{"formula": "NbRuSr2O6", "sg": "I4/m, tetragonal", "case": "under biaxial strain of +1.5% in the (001) plane", "xc": "DFT-r2SCAN", "density of states N(E) averaged over approximately EF ± 0.2 eV [states/eV per atom]": 0.290, "spin polarization around the Fermi energy [%]": -99.84, "highest spin magnetic moment among all atomic sites [Bohr magnetons]": 0.620}
{"formula": "PdNi2", "sg": "P-6m2, hexagonal", "xc": "DFT-PBEsol", "density of states N(E) averaged over approximately EF ± 0.2 eV [states/eV per atom]": 1.980, "spin polarization around the Fermi energy [%]": -79.92, "highest spin magnetic moment among all atomic sites [Bohr magnetons]": 0.768}
{"formula": "MoWN2", "sg": "P-6m2", "xc": "DFT-PBEsol", "density of states N(E) averaged over approximately EF ± 0.2 eV [states/eV per atom]": 0.521}
{"formula": "C49 TiSi2", "sg": "Cmcm, orthorhombic", "xc": "r²SCAN+SOC", "density of states N(E) averaged over approximately EF ± 0.2 eV [states/eV per atom]": 0.245}
{"formula": "ReTiS4", "case": "nanosheet", "xc": "DFT-PBE", "density of states N(E) averaged over approximately EF ± 0.2 eV [states/eV per atom]": 0.302}
{"formula": "SnRuBa2O6", "sg": "P4/mmm, tetragonal", "xc": "SCAN", "remark": "doubtful: the run may have ended in a false, metastable or unconverged electronic or spin state", "density of states N(E) averaged over approximately EF ± 0.2 eV [states/eV per atom]": 0.571, "highest spin magnetic moment among all atomic sites [Bohr magnetons]": 0.000}
{"formula": "MoW2", "sg": "I4/mmm, tetragonal", "xc": "DFT-PBE", "density of states N(E) averaged over approximately EF ± 0.2 eV [states/eV per atom]": 0.514, "mean carrier speed at the Fermi energy [10⁵ m/s]": 7.286}
{"formula": "InTi3C", "sg": "Pm-3m, cubic", "case": "at the lattice parameters of Sc3InC", "xc": "DFT-r2SCAN", "density of states N(E) averaged over approximately EF ± 0.2 eV [states/eV per atom]": 0.823}
{"formula": "TlCu2Te2", "sg": "I4/mmm, tetragonal", "case": "at the lattice parameters of Cu2TlSe2", "xc": "revPBE", "density of states N(E) averaged over approximately EF ± 0.2 eV [states/eV per atom]": 0.407}
{"formula": "SiC", "sg": "P-6m2, hexagonal", "xc": "DFT-PBEsol", "density of states N(E) averaged over approximately EF ± 0.2 eV [states/eV per atom]": 0.285, "mean carrier speed at the Fermi energy [10⁵ m/s]": 10.84, "energy per atom referenced to the P3m1 structure [meV/atom]": 1007}
{"formula": "Sn2CuAg5", "sg": "Pmm2, orthorhombic", "case": "under uniaxial strain of +0.5% in the [010] direction", "xc": "r²SCAN+D3(BJ)", "density of states N(E) averaged over approximately EF ± 0.2 eV [states/eV per atom]": 0.259}
{"formula": "ordered Sn1.5Si1.5C", "sg": "P3m1, trigonal", "xc": "DFT-PBEsol", "density of states N(E) averaged over approximately EF ± 0.2 eV [states/eV per atom]": 0.351}
{"formula": "IrLi", "sg": "P-6m2, hexagonal", "case": "[0001]–[11-20] shear strain: +4.5%", "xc": "DFT-PBEsol", "density of states N(E) averaged over approximately EF ± 0.2 eV [states/eV per atom]": 0.636, "energy difference ΔE with respect to the unstrained lattice [meV/atom]": 2.262, "τ_shear [GPa]": 1.204}
{"formula": "NiAl2", "sg": "P-3m1", "case": "+1% biaxial strain in the (0001) plane", "xc": "MS2", "density of states N(E) averaged over approximately EF ± 0.2 eV [states/eV per atom]": 0.406, "energy difference ΔE with respect to the unstrained lattice [meV/atom]": 2.154, "average in-plane stress (σxx + σyy)/2 (tensile > 0) [GPa]": 2.374}
{"formula": "BaCo2As2", "sg": "I4/mmm", "case": "at 20 GPa", "xc": "DFT-PBEsol", "density of states N(E) averaged over approximately EF ± 0.2 eV [states/eV per atom]": 0.706}
{"formula": "B1 NdS", "case": "under biaxial strain of +2% in the (001) plane", "xc": "DFT-r2SCAN", "remark": "doubtful: the cells may be in different spin or electronic states, so their differences needn't come from the stated change", "density of states N(E) averaged over approximately EF ± 0.2 eV [states/eV per atom]": 1.225, "mean carrier speed at the Fermi energy [10⁵ m/s]": 2.164, "spin polarization around the Fermi energy [%]": 77.42, "highest spin magnetic moment among all atomic sites [Bohr magnetons]": 3.102, "energy difference ΔE with respect to the unstrained lattice [meV/atom]": -15.07, "average in-plane stress (σxx + σyy)/2 (tensile > 0) [GPa]": 1.452}
{"formula": "YPbPS", "sg": "P4/mmm", "case": "-4.5% biaxial strain in the (001) plane", "xc": "r²SCAN+rVV10", "density of states N(E) averaged over approximately EF ± 0.2 eV [states/eV per atom]": 0.049, "energy difference ΔE with respect to the unstrained lattice [meV/atom]": 77.70, "average in-plane stress (σxx + σyy)/2 (tensile > 0) [GPa]": -12.59}
{"formula": "GeIn2S2Te2", "sg": "Imm2, orthorhombic", "xc": "DFT-r2SCAN", "density of states N(E) averaged over approximately EF ± 0.2 eV [states/eV per atom]": 0.193}
{"formula": "MoWTa", "sg": "Fmm2, orthorhombic", "case": "under biaxial strain of -1.6% in the (001) plane", "xc": "DFT-PBEsol", "density of states N(E) averaged over approximately EF ± 0.2 eV [states/eV per atom]": 0.453, "mean carrier speed at the Fermi energy [10⁵ m/s]": 8.349}
{"formula": "AuO2", "sg": "I41/amd, tetragonal", "xc": "PBE+D3(BJ)", "density of states N(E) averaged over approximately EF ± 0.2 eV [states/eV per atom]": 0.394, "energy per atom referenced to the Cmcm structure [meV/atom]": 59.25}
{"formula": "Zn2SnO3", "sg": "I-4m2, tetragonal", "xc": "DFT-PBEsol", "density of states N(E) averaged over approximately EF ± 0.2 eV [states/eV per atom]": 0.050}
{"formula": "AgZr2C", "sg": "P63/mmc, hexagonal", "case": "ε_biax = +1% in the (0001) plane, all other strains zero", "xc": "DFT (LDA)", "density of states N(E) averaged over approximately EF ± 0.2 eV [states/eV per atom]": 0.854}
{"formula": "Sn2Ni2Cu3Ag", "sg": "R3m, rhombohedral", "xc": "revPBE", "density of states N(E) averaged over approximately EF ± 0.2 eV [states/eV per atom]": 0.397}
{"formula": "L21 AlFeCo2", "xc": "DFT (LDA)", "remark": "doubtful", "density of states N(E) averaged over approximately EF ± 0.2 eV [states/eV per atom]": 0.284, "spin polarization around the Fermi energy [%]": 51.07}